DFT results

the reaction MoO(Cp)* → MoO* + (Cp)* on Mo(321) | rev-vdW-DF2 (remark: this method missed its lab check) | activation barrier from the adsorbed reactant 0.45 eV
reaction Cu(hfac)2* → Cu(CF3C(O)CC(CF3)O)(hfac)* + H* on Al-terminated θ-CuAl2(001) precovered with 21.9 Cu per nm², 1.83 nm² cell, hfac: hexafluoroacetylacetonate | rev-vdW-DF2 (remark: this method missed its lab check on clean surfaces' barriers; the surface itself rearranges; the layer rearranges into a lower form than its reference; it may split as it lands; counts from the reactant's rearranged layer; the layer is metastable) | activation barrier from the adsorbed reactant 1.50 eV
reaction C6H6* → cyclo[CCHCHCHCHCH]* + H* on Al-terminated Al3Ti(110) | rev-vdW-DF2 (remark: this method missed its lab check) | activation barrier from the adsorbed reactant 1.43 eV | energy of the transition state relative to the gas-phase reactant 0.92 eV
CH2CH(ads) → CH2C(ads) + H(ads) on Si-terminated Mo3Si(110) | r2SCAN+rVV10//rev-vdW-DF2 (remark: the same calculation in rev-vdW-DF2 missed its lab check) | activation barrier from the adsorbed reactant 0.74 eV
SiCl2SiCl3* → SiCl3* + SiCl2* on the Si-terminated (10-11) surface of hexagonal MoSi2 | r2SCAN+rVV10//rev-vdW-DF2 (remark: the same calculation in rev-vdW-DF2 missed its lab check) | activation barrier from the adsorbed reactant 0.40 eV
surface reaction CF3C(O)O_ads → CF2C(O)O_ads + F_ads on single-crystal Cu(111) | r2SCAN+rVV10//rev-vdW-DF2 (remark: the same calculation in rev-vdW-DF2 missed its lab check) | activation barrier from the adsorbed reactant 1.27 eV
ALD surface step Co(CH3N(CH3)CH2CHN(CH3)CH3)* → Co* + CH3N(CH3)CH2CHN(CH3)CH3* on the Al/Co-terminated CoAl(110) slab | r2SCAN+rVV10//rev-vdW-DF2 (remark: the same calculation in rev-vdW-DF2 missed its lab check; the energy of spin polarization is rev-vdW-DF2's; may be too high, as its change with spin is borrowed; the slab's lower magnetic state isn't used) | activation barrier from the adsorbed reactant 1.40 eV
MoON* → MoN* + O* on the Mo/N-terminated β-Mo2N(001) surface | optB88-vdW//rev-vdW-DF2 (remark: the same calculation in rev-vdW-DF2 missed its lab check) | activation barrier from the adsorbed reactant 1.22 eV